TaCu3Po4 (P-43m) by r²SCAN => total magnetic moment per atom 0.00 μB/atom